Computed values

trigonal YNb2C3 (P-3m1)
functional: DFT-r2SCAN
formation enthalpy: -0.59 eV per atom

rhombohedral Ta6Au2C3 (R-3m)
functional: DFT-r2SCAN
volume per atom: 14.5 Å³ per atom

Ba8Si2Te7 (P2/c), neutral Te vacancy
functional: r²SCAN+rVV10
net moment change per monovacancy (ΔM_vac): 0.99 Bohr magnetons

cubic Na6O(SO4)2 (Fm-3m)
functional: DFT-PBEsol
calculated band-gap energy: 3.13 eV

hexagonal NiZn3 (P63cm)
functional: RPBE
remark: on (11−22)
RPBE potential of zero charge U_PZC: -0.57 V
areal double-layer capacitance Cdl from DFT-RPBE: 19.2 μF/cm²

TlYSe2 (R-3m)
functional: DFT-r2SCAN
magnetization M: 0.00 μB/atom

Zn28PdO30 (P3)
functional: DFT-r2SCAN
volume per atom: 11.8 Å³ per atom

KB5C (P4mm)
functional: DFT-r2SCAN
optical dielectric constant calculated with r2SCAN: 5.74